DFT results

VBr3 (P-1) by r2SCAN => strongest hopping in the frontier d bands 0.126 eV, spread of the frontier d orbitals' levels 0.09 eV, width W of the frontier d bands 0.73 eV, dimensions in which the strong hoppings join the ions 2
titanium trichloride (TiCl3) (P-1) by r2SCAN => strongest hopping in the frontier d bands 0.253 eV, spread of the frontier d orbitals' levels 0.11 eV, width W of the frontier d bands 0.89 eV, dimensions in which the strong hoppings join the ions 2